First-principles data

1. h-BN (monolayer, free-standing), defect: Y_N: rev-vdW-DF2 (remark: the same atoms are lower as another defect; such values missed their lab check) (0/+1) defect level above the top of the valence band 1.38 eV, position of the +1/0 defect transition level relative to E_vac -4.59 eV
2. HfO2 (P42/nmc), Sn substituting for Hf: r2SCAN with HSE06 band edges (remark: the host's gap may be too narrow; the carriers probably lie mostly on the host's atoms) (-2/0) defect level above the top of the valence band 4.31 eV, (-2/0) defect level below the bottom of the conduction band 2.06 eV
3. α-quartz SiO2 (P3221), Nb substituting for Si, net magnetization 2 μB (q = -1), 1 μB (q = -2): r2SCAN (remark: this method missed its lab check) (-2/-1) defect level above the top of the valence band 6.29 eV, (-2/-1) defect level below the bottom of the conduction band 0.31 eV
4. zinc-blende BAs, W substituting for B: G0W0@r2SCAN + r2SCAN relaxation energies (remark: spin-orbit coupling matters here, and is left out; less sure for a partly filled d or f shell; not converged with the cell's size; not checked against measurements) (0/+1) defect level above the top of the valence band 0.58 eV, (-1/0) defect level above the top of the valence band 1.38 eV
5. Si, vacancy next to substitutional Sn, lowest formation energy configuration for each q: DD-r2SCAN (remark: the spin is unsure) (-1/0) defect level above the top of the valence band 0.69 eV, d(ET − EV)/dp, 0/-1 level -4 meV/GPa, linear pressure coefficient of E_CBM − ε(0/-1) -13 meV/GPa
6. GaN, interstitial Ga, net magnetization 0 μB (q = +3), 1 μB (q = +2): DD-r2SCAN (+2/+3) defect level above the top of the valence band 2.15 eV, (+2/+3) defect level below the bottom of the conduction band 1.54 eV
7. Sn_In point defect in suspended monolayer InSe: dielectric-dependent range-separated hybrid r2SCAN (remark: such values missed their lab check) (0/+1) defect level above the top of the valence band 2.16 eV, (0/+1) defect level below the bottom of the conduction band 1.02 eV, position of the +1/0 defect transition level relative to E_vac -4.78 eV, (-1/0) defect level above the top of the valence band 2.63 eV, (-1/0) defect level below the bottom of the conduction band 0.54 eV, position of the 0/-1 defect transition level relative to E_vac -4.31 eV
8. ZrO2 (Pca21), N interstitial: HSE06 (remark: a lower state may be missing; the host's gap may be too narrow; this method missed its lab check) (+1/+3) defect level above the top of the valence band 1.62 eV, (+1/+3) defect level below the bottom of the conduction band 3.91 eV, (0/+1) defect level above the top of the valence band 2.27 eV, (0/+1) defect level below the bottom of the conduction band 3.25 eV, (-1/0) defect level above the top of the valence band 2.83 eV, (-1/0) defect level below the bottom of the conduction band 2.69 eV
9. F on S's site in free-standing monolayer 2H-MoS2: r2SCAN+rVV10 + spin-orbit coupling (remark: such values missed their lab check) (0/+1) defect level above the top of the valence band 0.89 eV, (0/+1) defect level below the bottom of the conduction band 0.83 eV, position of the +1/0 defect transition level relative to E_vac -5.23 eV, (-1/0) defect level above the top of the valence band 1.99 eV, (-1/0) defect level below the bottom of the conduction band -0.26 eV, position of the 0/-1 defect transition level relative to E_vac -4.14 eV
10. ordered Mg0.5Zn0.5O (Pmc21), As substituting for Zn, alloy with ordered site occupancies: DD-RSH-CAM (remark: the host's gap may be too wide) (+1/+3) defect level above the top of the valence band 3.42 eV, (+1/+3) defect level below the bottom of the conduction band 2.31 eV
11. zinc-blende Si0.5Ge0.5, Si-site vacancy next to a Ge-site vacancy, ordered alloy, ground-state structure in each charge state: HSE06 (remark: the spin is unsure; not checked against measurements) (-2/-1) defect level above the top of the valence band 0.65 eV, d(ET − EV)/dp, -1/-2 level 49 meV/GPa, linear pressure coefficient of E_CBM − ε(-1/-2) -66 meV/GPa
12. MgO, O-site vacancy next to an O-site vacancy, lowest formation energy configuration for each q: DD-r2SCAN (remark: the pair may not be bound; a doubtful electronic state; not checked against measurements) (+1/+2) defect level above the top of the valence band 4.48 eV, d(ET − EV)/dp, +2/+1 level -13 meV/GPa, linear pressure coefficient of E_CBM − ε(+2/+1) 78 meV/GPa
13. rhombohedral Sb2Te3, Sn substituting for Sb: r2SCAN+rVV10 with HSE06 band edges + a hydrogenic model with r2SCAN's band mass (remark: an unsure finite-size correction; spin-orbit coupling matters here, and is left out; this method missed its lab check) (-1/0) defect level above the top of the valence band 0.00 eV, (-1/0) defect level below the bottom of the conduction band 0.43 eV
14. rhombohedral AlLaO3, Si substituting for Al: r2SCAN with HSE06 band edges + a hydrogenic model with r2SCAN's band mass (remark: r2SCAN misplaces the host's 4f levels; the host's gap may be too narrow; this method missed its lab check) (0/+1) defect level above the top of the valence band 5.30 eV, (0/+1) defect level below the bottom of the conduction band 0.01 eV
15. ZnO, Ru substituting for Zn, lowest formation energy configuration for each q: HSEsol (remark: not checked against measurements) (+1/+2) defect level above the top of the valence band 1.73 eV, d(ET − EV)/dp, +2/+1 level -12 meV/GPa, linear pressure coefficient of E_CBM − ε(+2/+1) 27 meV/GPa
16. cubic Sc2O3 (Ia-3), Mg substituting for Sc, at the 24d position, 6 × O at ⟨d⟩ = 2.12 Å: HSE06 (remark: a charge may not be stable; the host's gap may be too narrow; not checked against measurements) (+1/+3) defect level above the top of the valence band 0.11 eV, (+1/+3) defect level below the bottom of the conduction band 5.61 eV
17. adatom of Se on free-standing monolayer WSe2 (2H) under 2% biaxial compression: dielectric-dependent range-separated hybrid r2SCAN (remark: such values missed their lab check) (-1/0) defect level above the top of the valence band 2.38 eV, (-1/0) defect level below the bottom of the conduction band 0.29 eV, position of the 0/-1 defect transition level relative to E_vac -3.32 eV
18. InN, Ta interstitial: HSE06 + a hydrogenic model with r2SCAN's band mass (remark: an unsure finite-size correction; a lower state may be missing; spin-orbit coupling matters here, and is left out; less sure for a partly filled d or f shell; this method missed its lab check) (0/+1) defect level above the top of the valence band 0.68 eV, (0/+1) defect level below the bottom of the conduction band 0.00 eV
19. zinc-blende CdS (F-43m), Er on Cd's site: r2SCAN with HSE06 band edges + a hydrogenic model with r2SCAN's band mass (remark: this method missed its lab check; 4f levels left out) (0/+1) defect level above the top of the valence band 2.08 eV, (0/+1) defect level below the bottom of the conduction band 0.03 eV
20. a vacancy of Hf beside a vacancy of S in free-standing monolayer 1T-HfS2: r2SCAN+rVV10 (remark: such values missed their lab check) (0/+2) defect level above the top of the valence band 0.18 eV, (0/+2) defect level below the bottom of the conduction band 1.44 eV, position of the +2/0 defect transition level relative to E_vac -6.53 eV, (-2/0) defect level above the top of the valence band 1.23 eV, (-2/0) defect level below the bottom of the conduction band 0.39 eV, position of the 0/-2 defect transition level relative to E_vac -5.48 eV
21. bromellite (BeO), Li substituting for Be, lowest formation energy configuration for each q: HSEsol (remark: not checked against measurements) (0/+1) defect level above the top of the valence band 0.06 eV, d(ET − EV)/dp, +1/0 level -5 meV/GPa, linear pressure coefficient of E_CBM − ε(+1/0) 55 meV/GPa
22. B-Ta2O5 (C2/c), Sc substituting for Ta: DD-RSH-CAM (remark: less sure for a partly filled d or f shell) (-1/0) defect level above the top of the valence band 1.66 eV, (-1/0) defect level below the bottom of the conduction band 3.99 eV, (-2/-1) defect level above the top of the valence band 2.06 eV, (-2/-1) defect level below the bottom of the conduction band 3.59 eV
23. 4H-SiC (P63mc), B substituting for C, lowest formation energy configuration for each q: HSE06 (remark: not checked against measurements) (-1/0) defect level above the top of the valence band 0.67 eV, d(ET − EV)/dp, 0/-1 level 3 meV/GPa, linear pressure coefficient of E_CBM − ε(0/-1) -1 meV/GPa [experiment: SiC (4H, P63mc): defect level above the valence band 0.35 eV (for B, acceptor, shallow level)]
24. an adatom of Se on free-standing monolayer 2H-WS2: dielectric-dependent range-separated hybrid r2SCAN (remark: depends on the cell's size; a charge is only barely stable; such values missed their lab check) (0/+1) defect level above the top of the valence band 0.06 eV, (0/+1) defect level below the bottom of the conduction band 2.87 eV, position of the +1/0 defect transition level relative to E_vac -6.37 eV